DFT-HSE06 predicts that delafossite cuprous aluminate (011̄8) (R3̄m) (outermost layer O, subsurface CuAl, from the bulk band edges) has an electron affinity of 2.12 eV. r2SCAN with HSE06 band edges predicts that Al on Mg's site in AgMg2InS4 (I-42m) (remark: further charges may be stable) has a unpaired electrons (charge +1) of 0.00 and a unpaired electrons (charge 0) of 1.